{"compound": "near-interface Zn vacancy in an a-HfO2/a-InGaZn4O7 stack", "system": "2.2 Å into the amorphous InGaZn4O7 from interface 1", "method": "hybrid DFT (HSE06)", "remark": "one site in one model; a metastable level; the defect moves or rebonds away from this site; includes a wider rearrangement of the stack; a lower state of another sort isn't counted; this method missed its lab check", "thermodynamic charge-state transition energy (+1/0) measured from the valence band top of amorphous InGaZn4O7 [eV]": 1.46}
{"compound": "cubic Y2O3", "space_group": "Ia-3", "system": "F_O-F_O complex, charge -1, spin 1/2, about C1 symmetry, nucleus: Y with 6 O at 2.25 to 2.37 Å, 3.67 Å from the atom with the most spin", "method": "DD-PBE0 on HSE06 geometries", "remark": "hardly checked against measurements for such a metal; the orbital term is left out, and may be large; the isotropic part lacks core polarization", "A_iso(⁸⁹Y) [MHz]": -19.6, "A_dip(⁸⁹Y) (A∥ = A_iso + 2A_dip) [MHz]": -2.94}
{"compound": "amorphous In-Zn oxide (In:Zn = 1:2)", "system": "In atom (bonded to 6 O; 2.79 Å from the defect) at interstitial H (charge -1; as a hydroxyl; nearest metals Zn at 2.5 Å, In at 2.8 Å, Zn at 2.9 Å, Zn at 3.1 Å and In at 3.1 Å)", "method": "LAK on r2SCAN geometries", "remark": "such values missed their lab check, which had only other elements; a learned potential made the glass; it may ionize in a larger cell; metals trap two of the electrons, and in HSE06 such forms are almost never as stable as charge +1", "indium-115 quadrupolar coupling C_Q [MHz]": -186}
{"compound": "SiO2", "space_group": "P42/mnm", "system": "(100) cleavage, rutile-type structure, cut between atomic planes 0.47 Å apart, with O outermost on both sides", "method": "r2SCAN+rVV10 on r2SCAN geometries", "remark": "not checked against measurements", "relaxed work of separation W_sep in the 1×1 surface cell (both surfaces combined) [J m-2]": 3.27, "unrelaxed work of separation (both surfaces combined) [J m-2]": 5.37, "maximum traction under rigid separation (estimated at the r2SCAN peak-traction opening) [GPa]": 45.2}
{"compound": "H abstraction from NH3* to give NH2* and H* on Mo(321) bearing 1.2 PhEt per nm²", "system": "1.67 nm² cell, PhEt: ethylbenzene", "method": "harmonic transition-state theory on optB88-vdW//rev-vdW-DF2", "remark": "the same calculation in rev-vdW-DF2 missed its lab check on clean surfaces' barriers; any barrier to entering the layer is left out", "log₁₀ of the reaction probability per gas-surface collision at 300 °C, without blocking by the layer": 0.0}
{"compound": "(0001)-oriented α-Al2O3 with its surface hydroxylated to 15.3 bridging OH per nm²", "system": "C atom (in a molecule with no bond to the surface; bonded to 3 H and C; one of 3 alike) of intact adsorbed (2,4-dimethylpentadienyl)(ethylcyclopentadienyl)ruthenium, coverage 0.73 per nm²", "method": "PBEsol ΔSCF on r2SCAN+rVV10 geometries", "remark": "not checked against measurements", "core-level C 1s binding-energy shift (relative to C bonded to 3 H and C in gaseous Ru(EtCp)(dmpd), C-C 1.50 Å) [eV]": -0.69}
{"compound": "BCl3 adsorption on SH- and H-covered Ge(100)-2×1, one SH and one H per dimer, all SH on the same side of the row", "system": "coverage 0.78 per nm², intact", "method": "r2SCAN+rVV10", "shortest B-S bond length between adsorbate and surface [Å]": 1.99, "maximum change in B–Cl bond length upon adsorption [Å]": 0.116}
{"compound": "the gas-phase dissociative electron attachment e⁻ + Te(OH)(OtBu) → Te(OH) + OtBu⁻", "method": "ωB97M-V//ωB97X-D3(BJ)", "remark": "not checked against measurements", "thermochemical onset at 0 K [eV]": 0.64}
{"compound": "SnSSe-on-HfSe2 bilayer, with the SnSSe layer ordered S-Sn-Se upward, going from AbC AcB to AbC BaC stacking by sliding", "system": "sites lettered from the bottom, anions in capitals, strained to a common lattice", "method": "DFT (LDA)", "remark": "not checked against measurements; rough, as the gap is nearly or fully closed; the LDA lacks long-range dispersion", "areal interlayer binding energy of the AbC AcB stacked bilayer [meV/Å²]": 11.97}
{"compound": "amorphous MgSiO3", "system": "one Kr atom, at one cell's lowest site, centred 2.23 Å from the nearest atom of the undisturbed glass, closest contact Kr to O 2.92 Å", "method": "rev-vdW-DF2 on r2SCAN+rVV10 geometries", "remark": "not checked against measurements; a learned potential made the glass; bonds of the glass change", "solution energy E_sol (gas-phase reference, negative = bound) [eV]": 0.47}
{"compound": "aqueous Sc-N scission with F⁻ as the etching species (Sc(OH)F(H2O)-NHSc(OH)2(H2O) cluster for ScN)", "system": "3 further explicit waters, etchant at 1 mol/L, a path on which the metal first binds the new group", "method": "LC-ωPBE-D3(BJ)/SMD//B3LYP-D4", "remark": "this method missed its lab check; the metal has fewer neighbors than in many solids, so may react far more easily than its film; the metal may hold too few waters; ωB97M-V's barriers on metals are below measured ones; forms with a further bridge, which can be much lower, were left out", "effective activation Gibbs energy at 25 °C (maximum rise above the lowest preceding minimum, reactants included) [kJ mol⁻¹]": 49.0, "log₁₀(k_TST/s⁻¹) per bond (25 °C, [etchant] = 1 M)": 4.2}
{"compound": "MFM capacitor at V = 0 (film: Pca21 HfO2 (001), both electrodes: Pd (111))", "system": "8 cation planes thick, fcc Pd strained to fit the film, abrupt single-domain model, polarization counted from cubic fluorite", "method": "HSE06 band edges on the r2SCAN+rVV10 line-up", "remark": "this method missed its lab check; the electrode is strained by up to 5.3%; an electrode reconstructed", "electron barrier Φ_e at the interface with negative bound polarization charge [eV]": 3.10, "n-type SBH (polarization into the interface) [eV]": 3.85, "φ_Bp at the interface where P points from the electrode into the film [eV]": 3.07, "p-type Schottky barrier with polarisation pointing towards the interface [eV]": 2.33}
{"compound": "surface step IrCl(CO)3* + B* → Ir(CO)3* + BCl* on an Ir(111) slab carrying 21.3 preadsorbed B atoms per nm²", "system": "1.03 nm² cell", "method": "RPBE//rev-vdW-DF2", "remark": "the surface itself rearranges; an adsorbed state may be short-lived; the search may have missed a lower arrangement of the layer", "activation barrier with respect to the separately adsorbed reactants [eV]": 0.75}
{"compound": "a Si dangling bond (backed by two Si and one Ge) with added NH2 near the interface of HfO2/SiO2 on Si0.75Ge0.25(001) strained to Si", "system": "0.5 Å into the Si0.75Ge0.25 from interface 1, the upper (001) face of Si0.75Ge0.25 against SiO2", "method": "hybrid DFT (HSE06)", "remark": "one site in one model; its depth differs with its charge", "total spin magnetization in charge state 0 [μ_B]": 0.00}
{"compound": "amorphous In-Ga-Zn-O (In:Ga:Zn = 1:3:6)", "system": "O atom (neighbours Ga at 1.83 Å (which has 4 O), Ga at 1.83 Å (4 O), Zn at 1.95 Å (4 O)), defect-free, quenched sample 5, 1 eV broadening, energy scale calibrated to ZnO's measured peak", "method": "r2SCAN with a full core hole", "remark": "not checked against measurements; a learned potential made the glass", "oxygen K-edge photoabsorption cross section at peak 1 of 2 [Mb]": 1.41, "cross section at the 2nd of 2 maxima in the O K-edge NEXAFS [Mb]": 0.39}
{"compound": "reconstructed C54 TiSi2(001) slab with 3.8 F per nm² adsorbed", "system": "reaction HF(g) → F(surface) + 1/2 H2(g), 1.57 nm² cell", "method": "RPBE//r2SCAN+rVV10", "remark": "not checked against measurements; a rebuilt layer, which a real surface needn't reach", "integral reaction energy at this coverage, averaged from zero coverage [eV]": -1.50}
{"compound": "Mo2C", "space_group": "Pbcn", "system": "interstitial Cl, most stable site, Cl next to 6 Mo and 3 C, host C displaced off the lattice sites, Cl taken from Cl2 gas", "method": "DFT (r2SCAN)", "remark": "not checked against measurements; the lowest interstitial has a host atom off its site, which may take a high barrier to reach; in the undisturbed crystal it would dissolve less, bind to vacancies more strongly and perhaps move faster", "energy of solution ΔE_sol (ZPE not included) [eV]": 4.87, "ZPE-corrected solution energy [eV]": 4.92}
{"compound": "tetragonal (P42/nmc) phase of Hf0.5Zr0.5O2 doped with Tm on 6.25% of cation sites, with 1.56% of the O sites vacant for charge compensation", "system": "stress-free, one quasi-random Hf15Zr15Tm2O63 cell", "method": "hybrid DFT (HSE06)", "remark": "not checked against measurements", "shortest lattice parameter of the pseudocubic cell [Å]": 5.081, "pseudocubic lattice parameter b_pc, with a_pc ≤ b_pc ≤ c_pc [Å]": 5.087, "pseudocubic long-axis length [Å]": 5.172}
{"compound": "amorphous phase of GeSe", "system": "reaction Ge-Se + H2 → Ge-H + H-Se of one molecule with one Ge-Se bond, at one 2.4 Å bond picked as typical, with the attacked Ge bonded to 2 Se and 2 Ge, and the leaving Se to 2 Ge at an angle of 96° to the bond", "method": "r2SCAN+rVV10", "remark": "this method missed its lab check on reaction energies; a learned potential made the glass", "ΔE_r with respect to the isolated gas molecule and the empty glass host (exothermic if < 0) [eV]": 1.11}
{"compound": "4H-SiC(000-1), with one H on each top C atom", "system": "etch step (*Si)3CH + CF3(g) → (*Si)3C• + CHF3(g) (CF3• taking H), 0.98 nm² cell", "method": "r2SCAN+rVV10", "remark": "on the hexagonally stacked one of this polytype's two terraces", "slab valence band maximum (VBM) including surface states, relative to vacuum, before reaction [eV]": -4.09, "lowest unoccupied orbital energy of the initial slab on the absolute vacuum scale [eV]": -1.16, "difference in outward supercell dipole between the transition state and the starting surface (TS minus surface) [e Å]": -0.28}
{"compound": "MgO", "space_group": "Fm-3m", "system": "Fe_Mg center, net spin 4 μB at charge +2 and 5 μB at charge +1", "method": "HISS", "remark": "such values missed their lab check", "vertical emission energy for radiative electron capture at charge state +2 [eV]": 5.79, "Franck-Condon photoionization energy for hole release from charge +2 [eV]": 2.02}
{"compound": "amorphous InGaO_x (In/Ga = 1/1)", "system": "O atom (of a hydroxyl; neighbours Ga at 1.99 Å (which has 5 O), In at 2.29 Å (6 O); H at 0.971 Å; 0.97 Å from the defect) at interstitial H (charge -1; as a hydroxyl; nearest metals Ga at 2.4 Å, In at 2.5 Å, In at 2.6 Å, Ga at 3.1 Å and In at 3.2 Å)", "method": "DFT (r2SCAN)", "remark": "not checked against measurements; a learned potential made the glass; metals trap two of the electrons, and in HSE06 such forms are almost never as stable as charge +1; includes a lasting rearrangement of the glass; without the cell's charged background, about 0.2 eV higher per unit of positive charge; with the core hole its sign may differ", "O 1s BE shift (initial state only) vs. mean O BE of the defect-free film [eV]": 0.11, "ΔE_B(O 1s, initial state) with respect to the same site in the defect-free cell [eV]": 0.41}
{"compound": "amorphous InGaZnO4 surface with 6.9 OH groups per square nanometer", "system": "reaction O-H* + ZrCp(NMe2)3 → O-Zr(C5H5)(NMe2)2* + HNMe2 (first ligand exchange), 1.16 nm² cell", "method": "transition-state theory on r2SCAN+rVV10", "remark": "this method missed its lab check on barriers; a barrierless path may exist; a higher saddle may lie on the way; one patch of a glass that a learned potential made", "log_10 k(100 °C) for barrier crossing by the adsorbed reactant (k in s⁻¹)": -2.4, "log_10 k(200 °C) for barrier crossing by the adsorbed reactant (k in s⁻¹)": 0.8, "log_10 k(300 °C) for barrier crossing by the adsorbed reactant (k in s⁻¹)": 2.9, "log_10 k(400 °C) for barrier crossing by the adsorbed reactant (k in s⁻¹)": 4.4}
{"compound": "bcc W Σ13(510)[001] symmetric tilt GB with Si solute", "system": "interstitial, 1.3 solute atoms per nm²", "method": "LAK + Landauer transport", "remark": "the same calculation in r2SCAN missed its lab check on pure metals' clean boundaries; may not be converged", "excess specific resistance relative to the clean boundary [fΩ m²]": 0.013, "area-normalized resistance [fΩ m²]": 0.870, "mean electron reflectance [%]": 40.3, "Landauer–Büttiker conductance per unit area [×10¹⁵ S/m²]": 0.4634}